DFT results

Q: What does LDA on PBEsol geometries give for site-exchange disorder in Al1 Sc2 (P6_3/mmc, No. 194) (degree of long-range order η = 0.01, 1 for perfect order, 0 for a random alloy) (remark: the lattice partly rebuilt itself on relaxing; a cell changed shape, which a film might not allow)?
A: The N(EF) is 1.2 states/(eV atom) and the energy per atom relative to the perfect crystal is 0.160 eV/atom.

Q: What does LDA on PBEsol geometries give for rhodium atoms randomly occupying iridium lattice sites in Ir (Fm-3m, No. 225) (defect-to-lattice-site ratio 25.0:100)?
A: The N(EF) is 0.92 states/(eV atom).

Task: estimate the DFT-r2SCAN result for a freestanding 0.45 nm (100) film of C1 Ta1 (Fm-3m, No. 225) (thickness of 2 atomic planes).
Answer: N(EF) 0.363 states/(eV atom)

Q: What does PBEsol on rescaled r2SCAN geometries give for a free-standing 1.11 nm thick (001) film of NiSi (Pnma) (16 atomic layers, both faces Si-terminated and cut 0.59 Å above the next Ni layer, with 5.9 O atoms/nm² adsorbed in an ordered layer on the top face)?
A: The density of states at the Fermi energy per conductor atom is 0.335 states/(eV atom).

Task: estimate the DFT-PBEsol result for randomly placed Cl atoms on Si sites in TiSi2 (Fddd) (6.2 per 100 lattice sites, or 9% of the Si sites).
Answer: N(EF) 0.36 states/(eV atom)

Task: estimate the r2SCAN on PBEsol geometries result for tungsten atoms randomly occupying aluminum lattice sites in Al3 Sc1 (Pm-3m, No. 221) (concentration 4% on the aluminum sublattice, 2.9 per 100 sites overall).
Answer: N(EF) 0.34 states/(eV atom)